DFT results

When diantimony trioxide (Sb2O3) in C2/m, No. 12 is calculated with hybrid DFT (HSE06), the calculated layer band gap is 4.37 eV.

We ran hybrid DFT (HSE06) on a (10-11)-oriented surface of Eu3As2S8 in R-3c, No. 167 (top layer Eu, then S, from the bulk band edges) and found that its ionization energy is 5.03 eV.

We ran DD-RSH-CAM on interstitial H in Ba5SrO6 in C2/m and found that its transition level above valence band (+1/-1) is 3.83 eV and its transition level below conduction band (+1/-1) is 0.95 eV.

We ran hybrid DFT (HSE06) on a (1 1 2)-oriented surface of PdCs2I2Br4 in I4/mmm, No. 139 (top layer Br, then I, from the bulk band edges) and found that its electron affinity is 5.05 eV.

We ran r2SCAN+rVV10 with HSE06 band edges on O on S's site in rock-salt SrS in Fm-3m and found that its transition level above valence band (+1/0) is 0.19 eV and its transition level below conduction band (+1/0) is 3.26 eV.

When a (10-10)-oriented surface of NbSnS2 in P6_3/mmc, No. 194 (top layer Nb, then Sn2S4) is calculated with DFT (r2SCAN), the tensile surface stress averaged over directions is -0.2 N/m.

When a vacant Nb site in B-niobia is calculated with r2SCAN with HSE06 band edges (remark: further charges may be stable), the zero phonon line (electron capture at charge 0) is 2.43 eV and the relaxation energy (electron capture at charge 0) is 2.32 eV.

When a self-trapped hole in MgCd3Te4 in P-43m is calculated with r2SCAN+rVV10 (remark: no self-trapped carrier was found), the trapping energy is 0.00 eV.

When a (1 1 0)-oriented surface of ordered TiGe0.25Si1.75 in P-1, No. 2 (top layer Ge (out of TiGe), then Ti (out of TiGe) and Si) is calculated with DFT (r2SCAN), the outer atoms move out from slab middle (Ge) is 0.07 Å.

We ran DFT (r2SCAN) on a (1 0 0)-oriented surface of SnPd5Si in P4/mmm, No. 123 (top layer a half layer of Pd2Sn, then Pd3Si) and found that its surface energy is 1.57 J/m².

We ran DFT (r2SCAN) on the (10-11) surface of Ba2LaFe3O9 in P-3m1 (ending in half a plane of FeO2 over O) and found that its work function is 3.99 eV.

We ran r2SCAN+rVV10 on a (1 1 0)-oriented surface of ordered MgTe0.5Se0.5 in I-42d, No. 122 (top layer Mg, then TeSe) and found that its tensile surface stress averaged over directions is 0.2 N/m.